1. Ta₂PdS₆ in C2/m, 2D sheet, number of layers: 1: PET-OMat-S (machine-learned potential) (remark: doubtful: it includes the strain energy of another functional's geometry) ΔEf -0.86 eV atom⁻¹
2. HfSSe in P2₁/m, 2D sheet, number of layers: 1: PET-OMat-S+D3(BJ) (machine-learned potential) ΔEf -1.43 eV atom⁻¹
3. GaAlSb₂ in Cm: PW91 (remark: doubtful: it includes the strain energy of another functional's geometry) ΔEf -0.18 eV atom⁻¹
4. InGaS₂, 2D sheet: SevenNet-0 (machine-learned potential) ΔEf -0.59 eV atom⁻¹
5. HfSi₂GeO₈ in P1̄: PBE (remark: doubtful: it includes the strain energy of another functional's geometry) ΔEf -2.49 eV atom⁻¹
6. Sr2PbSnO6 in C2/m: SevenNet-0+D3(BJ) (machine-learned potential) ΔEf -2.11 eV atom⁻¹
7. CdTiCl6, sheet: PET-OMat-S (machine-learned potential) ΔEf -1.56 eV atom⁻¹
8. NaSrP in P6̄2m: MACE-MPA-0 (machine-learned potential) ΔEf -0.81 eV atom⁻¹
9. Zn₄S₃Te in Amm2: PBE ΔEf -0.66 eV atom⁻¹
10. W2MoS6 in Cm: PET-MAD-S 1.6+D3(BJ) (machine-learned potential) ΔEf -1.03 eV atom⁻¹
11. Li₂AgCd in F4̄3m: r2SCAN+D3(BJ) (remark: doubtful: it includes the strain energy of another functional's geometry) ΔEf -0.24 eV atom⁻¹
12. ScGaN2 in Pmmn: MACE-MPA-0 (machine-learned potential) ΔEf -0.99 eV atom⁻¹
13. SiGe3O8 in P-4m2: PBEsol (remark: doubtful: it includes the strain energy of another functional's geometry) ΔEf -1.78 eV atom⁻¹
14. GaPb2Sn2 in P2/c: PBE (remark: doubtful: it includes the strain energy of another functional's geometry) ΔEf 0.06 eV atom⁻¹
15. silver subfluoride (Ag₂F): r2SCAN+D3(BJ) (remark: doubtful: it includes the strain energy of another functional's geometry) ΔEf -0.84 eV atom⁻¹ [lab value: formation enthalpy -211 kJ/mol (298.15 K)]
16. NaLi2H3 in P-3m1: PBEsol ΔEf -0.33 eV atom⁻¹